First-principles data

Q: What does r²SCAN+rVV10 give for Co3F2NiO3 (P3m1, no. 156)?
A: The maximum on-site magnetic moment is 2.54 μ_B, the saturation magnetic polarisation J_s is 0.13 T and the min(E_non-FM) − E_FM is -93 meV per magnetic atom.